pristine cobalt (0001) substrate, N atom (in C6H18N3Si; bonded to 2 C and Si, and to Co of the surface; one of 2 alike) of reacted SiH(NMe2)3 (split into C6H18N3Si (on Co) and H (on Co)), adsorbed at an areal density of 1.19/nm²
functional: r2SCAN on r2SCAN+rVV10 geometries
remark: other products may be lower
Bader atomic charge q(N) in the electronic ground state: -1.46 e
q_Bader(N) with the core hole (hole charge included): -1.31 e
change in adsorbate Bader electron population from the ground state to the core-hole state (overestimates electron transfer): 0.64